- Si dangling bond (backed by three C) with P in place of the Si near the interface of nitrided SiO2 on the polar faces of 4H-SiC, 0.7 Å inside 4H-SiC at interface 1 with nitrided SiO2 (Si face, (0001)): r²SCAN (remark: one site in one model; shallow levels aren't counted) favored charge state with the Fermi energy at the 4H-SiC VBM 1 e, equilibrium defect charge with E_F aligned to the bottom of the conduction band of 4H-SiC 0.00 e